DFT results

Q: What does HSE06 give for the (100) intermetallic YAu2Al2 surface (I4/mmm) (10.2 Å slab)?
A: The theoretical VBM–CBM gap is 0.00 eV.

Task: estimate the rev-vdW-DF2 result for a neutral missing C atom (site 1 of 6) in Nb3WSi2C6 (P3m1) (36-atom cell, μ_i = μ_i(pure element)) (remark: doubtful: it includes the strain energy of another functional's geometry).
Answer: formation energy 1.17 eV

Task: estimate the HSE06 result for the (10-10) surface plane of niobium germanide (Nb10Ge7) (P-31m) (13.4 Å slab).
Answer: theoretical VBM–CBM gap 0.00 eV

Task: estimate the HSEsol result for a neutral missing Se atom (3-fold site) in a sheet of YHSe2 (32-atom supercell).
Answer: theoretical widest gap in the density of states around E_F 2.673 eV and theoretical E_LUMO − E_HOMO 2.673 eV